Q: What does r2SCAN with HSE06 band edges give for a W dopant on an Al site in ordered Ga$_{0.875}$Al$_{0.125}$As in F$\bar{4}$3m (an ordered alloy)?
A: The 0–0 transition energy for hole capture starting from charge state 0 is 0.95 eV, the structural relaxation energy after a defect of charge 0 captures a hole is 0.06 eV and the emission FWHM at 300 K for hole capture in charge state 0 is 0.13 eV.

Task: estimate the r2SCAN ΔSCF result for an In atom (with a share of the trapped electrons; neighbours O at 2.16, 2.22, 2.26 and 2.28 Å; nearest metal In at 2.87 Å; 1.91 Å from the defect) at an O vacancy with one H 2.3 Å away (charge -1; as H on metal; the missing O was bonded to 3 In; the metals nearest to the vacant site are In at 1.5 Å, In at 1.9 Å, In at 2.3 Å, In at 3.1 Å and In at 3.5 Å) in a-In–Ga–Zn–O with cation ratio In:Ga:Zn = 10:1:1 (remark: not checked against measurements; a learned potential made the glass; it may ionize in a larger cell; metals trap two of the electrons, and in HSE06 such forms are almost never as stable as charge +1; without the cell's charged background, about 0.2 eV higher per unit of positive charge).
Answer: In 3d core-level shift (CLS) from the mean In binding energy in the pristine film -0.14 eV

Task: estimate the harmonic transition-state theory on rev-vdW-DF2 result for HCOOH* → COOH* + H*, Ru(10$\bar{1}$5), 1.2 chd nm⁻² precoverage (1.69 nm² cell, chd: 1,3-cyclohexadiene) (remark: this method missed its lab check on clean surfaces' barriers; any barrier to entering the layer is left out; the saddle is mainly another motion than the bond's breaking).
Answer: base-10 logarithm of the reaction probability per incident gas molecule at 300 °C, if not blocked by the layer 0.0

Task: estimate the harmonic transition-state theory on optB88-vdW//rev-vdW-DF2 result for the reaction HI* → H* + I* on Si/Ti-terminated Ti5Si3(0001) (remark: the same calculation in rev-vdW-DF2 missed its lab check on barriers; the program warned about an electronic state; the saddle is mainly another motion than the bond's breaking).
Answer: log10 of the forward rate coefficient in s⁻¹ at 200 °C 12.2, log10 of the forward rate coefficient in s⁻¹ at 300 °C 12.3, log10 of the forward rate coefficient in s⁻¹ at 400 °C 12.3, log10 k$_b$ (s⁻¹ per site, unit coverages) at 300 °C -16.9 and log10 of the probability of reaction per surface impingement from the gas at 300 °C 0.0

Task: estimate the r2SCAN with semicore states result for an O atom (bonded to 3 Ga at 1.86 to 1.93 Å) in a-Ga-Zn-O (cation ratio Ga:Zn = 5:1) (defect-free, quenched sample 3) (remark: such values missed their lab check; a learned potential made the glass).
Answer: ¹⁷O quadrupole coupling constant (C_Q) 5.71 MHz

Task: estimate the LAK on r2SCAN geometries result for an In atom (bonded to 5 O; 2.71 Å from the defect) at interstitial H (charge +1; as a hydroxyl; nearest metals Zn at 2.3 Å, In at 2.5 Å, In at 2.5 Å, In at 2.7 Å and In at 2.8 Å) in a-In-Zn-O (cation ratio In:Zn = 1:3) (remark: such values missed their lab check, which had only other elements; a learned potential made the glass).
Answer: C_Q(¹¹⁵In) -189 MHz

Q: What does DFT-r2SCAN give for an Ag dopant on a Si site in dinickel silicide (Ni$_2$Si) in Pnma (remark: not checked against measurements)?
A: The solution energy of Ag relative to bulk Ag and bulk Si is 2.56 eV.

Q: What does HISS give for C occupying one O site near the interface between (001)-oriented bixbyite In$_2$O$_3$ and an amorphous Al$_2$O$_3$ overlayer (6.2 Å into the bixbyite In2O3 from interface 1) (remark: one site in one model; a metastable level in HSE06; includes a wider rearrangement of the stack; the same calculation in HSE06 missed its lab check)?
A: The ε(+3/+2) − E$_{VBM}$ of bixbyite In$_2$O$_3$ is 2.81 eV.

Q: What does harmonic transition-state theory on rev-vdW-DF2 give for the reaction dmap* + HCOOH* → Hdmap* + HCOO* on Cu(111) (Hdmap: 1-dimethylamino-2-propanol, dmap: 1-dimethylamino-2-propoxide) (remark: this method missed its lab check on barriers; no saddle, as the path falls straight to the products)?
A: The log10 of the site-normalized forward rate constant in s⁻¹ at unit coverages, 200 °C is 12.8, the log10 of the site-normalized forward rate constant in s⁻¹ at unit coverages, 300 °C is 12.7, the log10 of the site-normalized forward rate constant in s⁻¹ at unit coverages, 400 °C is 12.6 and the log10 k$_b$ (s⁻¹ per site, unit coverages) at 300 °C is 11.6.

Task: estimate the DFT-HSE06 result for C on Si's site near the interface of SiO2 on the polar faces of 4H-SiC (3.8 Å into the 4H-SiC from interface 2, the C face, (000-1), of 4H-SiC against SiO2) (remark: one site in one model; shallow levels aren't counted).
Answer: lowest-energy charge state throughout the 4H-SiC gap 0.00 e

Q: What does DFT-r2SCAN give for H_i defect in amorphous In-Ga-Mg oxide, cation ratio In:Ga:Mg = 1:1:1 (mean over O sites bonded to 3 In) (remark: a learned potential made the glass; not checked against measurements)?
A: The ΔE$_{site}$ relative to the average oxygen site (charge +1) is -0.34 eV.

Task: estimate the DD-r2SCAN result for C on O's site next to Si on Zr's site in monoclinic ZrO2 in P21/c (in its lowest form at each charge) (remark: not checked against measurements).
Answer: lowest principal value of the elastic dipole tensor for q = +2, E$_F$ = E$_{VBM}$ (positive = expansive) -9.9 eV, intermediate principal double-force moment of the defect (elastic dipole, positive = expansive), charge +2, Fermi level at the top of the valence band -4.7 eV and P$_{max}$(q = +2, E$_F$ = E$_{VBM}$), largest eigenvalue of the elastic dipole tensor (positive = expansion) 3.4 eV

Task: estimate the DFT-r2SCAN result for fluorine at the coincidence-lattice interface of ruthenium (0001) with the nitrogen-terminated (111) face of TiN (substituting for Ru 0.6 Å from the interface plane, one solute atom per 1.01 nm², matched at 16:13 surface cells, rotated by 13.9°, TiN strained by 0.3% and 0.3%) (remark: not checked against measurements; an idealized interface, with no sites tried inside the TiN).
Answer: segregation energy relative to a substitutional site in bulk Ru (negative = favorable segregation) -2.03 eV

Task: estimate the r2SCAN with HSE06 band edges result for a Mo dopant on a Zn site in zinc blende ZnS (in the growth that favours it most, with chemical potentials relative to the elements of 0 eV for Mo and -0.5 eV for Zn) (remark: the defect may not keep this charge in a larger cell; not checked against measurements).
Answer: ΔE$_f$(q = -3) with the Fermi energy at the VBM 13.77 eV

Task: estimate the r2SCAN+rVV10//rev-vdW-DF2 result for cleavage of AlH(CH$_3$)$_2$* into Al(CH$_3$)$_2$* and H* on NiAl(110) with Al/Ni termination and 3.7 preadsorbed Cp per nm² (1.64 nm² cell) (remark: this method puts whole depositions too far uphill; the layer rearranges into a higher form than its reference, and a lower one may exist; an adsorbed state may be short-lived).
Answer: ΔE$_{rxn}$ (species adsorbed separately) 0.10 eV

Task: estimate the DFT-HSE06 result for a B dopant on a N site in orthorhombic tritantalum pentanitride (on the 4c site with 4 Ta neighbours at a mean 2.14 Å).
Answer: nearest-neighbour B–N distance, charge state +4 1.47 Å and off-centre displacement of the B atom at charge +4 3.19 Å

Task: estimate the PBEsol ΔSCF on r2SCAN geometries result for an O–Ge defect pair (O$_\text{C}$–Ge$_\text{Si}$) in 4H-carborundum (4H polytype, charge +2, on the C site with 4 Si at 1.88 to 1.90 Å and the Si site with 4 C at 1.89 to 1.90 Å, atom: Ge with 3 C at 1.90 Å and 1 O at 2.24 Å, part of the defect) (remark: such values missed their lab check).
Answer: Ge 2p BE shift referenced to the germanium-on-silicon defect with charge 0 1.61 eV

Task: estimate the result of a mean-field microkinetic model on RPBE//rev-vdW-DF2 (worse than guessing on published processes) for Ti(C$_6$H$_6$)$_2$-then-Si$_2$H$_6$ thermal ALD of TiSi$_2$ on Si/Ti-terminated C54 TiSi$_2$(131) (a < b < c) (doses: 10 Pa for 2 s then 100 Pa for 10 s, with 5 s purges) (remark: this model missed its lab check; the model has no sink for the precursor's carbon, so any that stays limits growth; saturation is unsure, as dense layers rebuild the surface; no growth of TiSi2; that may be false, as this functional puts deposition too far uphill).
Answer: net growth per cycle (GPC) of Si at 400 °C 0.00 atoms/nm² and net growth per cycle (GPC) of Ti at 400 °C 0.00 atoms/nm²

Task: estimate the r2SCAN ΔSCF on HSE06 geometries result for a C atom (bonded to 1 H at 1.11 Å and 3 Si at 1.93 to 1.94 Å; bonded to the added H; 3.9 Å into the 4H-SiC from the interface at the Si face (0001) of 4H-SiC) at interstitial H (charge +1; 4.6 Å into the 4H-SiC from the interface at the Si face (0001) of 4H-SiC) in a stack of Al2O3 on 4H-SiC(0001) (remark: atoms' shifts narrowly missed their lab check; one small model of the interface).
Answer: C 1s chemical shift relative to the same atom in the absence of the defect 1.50 eV

Task: estimate the HSE06 on r2SCAN geometries result for an O atom (bonded to 1 In, 1 Ga and 2 Zn; 3.27 Å from the defect) at an O vacancy (charge 0; the missing O was bonded to 2 In and 1 Ga; nearest metals In at 1.4 Å, In at 2.3 Å, Ga at 2.4 Å, In at 3.1 Å and Zn at 3.2 Å) in amorphous InGaZnO$_4$ cooled from the melt at 3 K/ps (remark: such values missed their lab check; a learned potential made the glass).
Answer: ¹⁷O quadrupole coupling constant (C_Q) 3.17 MHz

Task: estimate the RPBE//rev-vdW-DF2 result for the reaction Co(iPr-amd)2* → Co(iPr-amd)* + iPr-amd* on Co/Si-terminated CoSi(100) precovered with 1.9 N(CH3)2 per nm² (1.56 nm² cell, iPr-amd: N,N'-diisopropylacetamidinate) (remark: the barrier may be far too high, as the path may not begin at the reactant's lowest pose; the surface itself rearranges; the layer rearranges into a higher form than its reference, and a lower one may exist; the clean surface was searched harder than the layer; only an estimate, as no saddle converged; may be bound too weakly, as this method favours another spin; the clean surface's value is doubtful; it binds differently on the clean surface).
Answer: transition-state energy relative to that on the clean surface, both referenced to the gas phase 5.02 eV

Q: What does DFT-r2SCAN give for interstitial H at the In core of the 30° Shockley partial in indium monophosphide (InP) in F$\bar{4}$3m (Burgers vector 1/6⟨112⟩, line along ⟨110⟩, glide plane (111), core structure: glide set, with its core atoms paired along the line, one defect per 16.7 Å of line)?
A: The nearest-neighbor distance of H in bulk, q = +1 is 1.42 Å and the Löwdin partial charge of H in the bulk for the +1 charge state is -0.02 e.

Q: What does harmonic transition-state theory on rev-vdW-DF2 give for the MoSi$_2$(110) surface step SiF$_2$I(a) → SiF$_2$(a) + I(a) (tetragonal phase, Mo/Si-terminated) (remark: this method missed its lab check on barriers; no saddle, and the path may rise further)?
A: The log10 of the forward rate coefficient in s⁻¹ at 200 °C is 11.8, the log10 of the forward rate coefficient in s⁻¹ at 300 °C is 12.2, the log10 of the forward rate coefficient in s⁻¹ at 400 °C is 12.2 and the log10 k$_b$ (s⁻¹ per site, unit coverages) at 300 °C is 13.1.

Task: estimate the r2SCAN on r2SCAN+rVV10 geometries result for the reaction As-As + HCl → As-Cl + H-As of one molecule with one As-As bond in amorphous As2Se3 (at one 2.55 Å bond picked for a low transition state, with the attacked As bonded to 2 Se and 1 As, and the leaving As to 1 Se and 2 As at angles of 85° and 101° to the bond) (remark: not checked against measurements; a learned potential made the glass).
Answer: ΔE(free molecule + empty glass → pre-reaction complex) -0.17 eV

Task: estimate the LAK ΔSCF on r2SCAN geometries result for the nearest metal to an H on metal at interstitial H (charge -1) in a-In-Zn-O (cation ratio In:Zn = 2:1) (remark: not checked against measurements; a learned potential made the glass; some sites may ionize in a larger cell; some sites include a lasting rearrangement of the glass; most sites probably have a lower form).
Answer: site-to-site variation (1σ) in the Zn 2p core-level shift across the 16 sites where the atom in question is Zn 0.28 eV

Task: estimate the DFT-HSE06 result for Ru on Zr's site in PbZrO3 in Pbam (remark: less sure for a partly filled d or f shell; the host's gap is unsure).
Answer: (4-/2-) defect level above the top of the valence band 3.38 eV and (4-/2-) defect level below the bottom of the conduction band 0.54 eV

Q: What does DFT-r2SCAN give for an O atom (bonded to 2 Ga and 1 Zn; 3.73 Å from the defect) at an O vacancy holding two H (charge +2; as one H on metal and a hydroxyl; the missing O was bonded to 2 Ga and 1 Zn; nearest metals Zn at 1.7 Å, Ga at 1.8 Å, Ga at 3.1 Å, Ga at 3.3 Å and Ga at 3.3 Å) in a-Ga-Zn-O (cation ratio Ga:Zn = 2:1) (remark: such values missed their lab check; a learned potential made the glass; includes a lasting rearrangement of the glass)?
A: The ¹⁷O quadrupole coupling constant (C_Q) is 5.01 MHz and the asymmetry parameter η of the electric field gradient tensor is 0.27.

Q: What does binary-encounter-Bethe (BEB) theory on G0W0 levels//ωB97X-D3(BJ) give for gaseous Te(NMe2) (name: (dimethylamido)tellurium) (remark: not checked against measurements)?
A: The electron-impact total ionization cross section (TICS) at 8 eV is 0.0918 Å², the electron-impact total ionization cross section (TICS) at 10 eV is 1.21 Å², the electron-impact total ionization cross section (TICS) at 12 eV is 2.40 Å², the electron-impact total ionization cross section (TICS) at 15 eV is 4.18 Å², the electron-impact total ionization cross section (TICS) at 20 eV is 7.28 Å² and the electron-impact total ionization cross section (TICS) at 30 eV is 11.4 Å².

Task: estimate the r2SCAN+rVV10 result for non-polar orthorhombic (Pbcn) HfO2 with Ba on 6.25% of the cation sites and W on 6.25% of the cation sites (stress-free, one quasi-random Hf28Ba2W2O64 cell) (remark: not checked against measurements).
Answer: pseudocubic short-axis length 4.981 Å, intermediate pseudocubic lattice parameter 5.177 Å and longest pseudocubic lattice parameter 5.669 Å

Task: estimate the harmonic transition-state theory on r2SCAN+rVV10//rev-vdW-DF2 result for the reaction Ni(dmap)2* + H* → Ni(dmap)* + Hdmap* on Ni/Si-terminated NiSi(010) (axes b < a < c) (Hdmap: 1-dimethylamino-2-propanol, dmap: 1-dimethylamino-2-propoxide) (remark: the same calculation in rev-vdW-DF2 missed its lab check on barriers; the surface itself rearranges; the path's real top is probably higher; only an estimate, as no saddle converged).
Answer: log10 of the site-normalized forward rate constant in s⁻¹ at unit coverages, 200 °C 3.3, log10 of the site-normalized forward rate constant in s⁻¹ at unit coverages, 300 °C 4.8, log10 of the site-normalized forward rate constant in s⁻¹ at unit coverages, 400 °C 5.8 and log10 k$_b$ (s⁻¹ per site, unit coverages) at 300 °C -1.8

Task: estimate the LAK on r2SCAN geometries result for Cl_S-doped cubic ZnS (F-43m) at 6.25% S-site occupancy (1.6×10^21 cm^-3) (periodic array of neutral dopants, at the undoped r2SCAN lattice, no spin-orbit coupling) (remark: not checked against measurements; the sampled k-points may miss some valleys).
Answer: electron Fermi energy (E$_F$ − E$_c$) with the donors replaced by host atoms and their electrons compensated by jellium 1.075 eV

Q: What does r2SCAN ΔSCF give for a Zn atom (neighbours O at 1.92, 1.96, 2.05 and 2.13 Å; nearest metal Zn at 2.59 Å; 3.98 Å from the defect) at interstitial H (charge +1; as a hydroxyl; nearest metals Zn at 2.3 Å, Zn at 2.4 Å, Ga at 2.5 Å, Zn at 2.6 Å and Ga at 2.7 Å) in a-In–Ga–Zn–O with cation ratio In:Ga:Zn = 1:3:6 (remark: not checked against measurements; a learned potential made the glass; without the cell's charged background, about 0.2 eV higher per unit of positive charge)?
A: The Zn 2p core-level shift (CLS) from the mean Zn binding energy in the pristine film is 0.38 eV.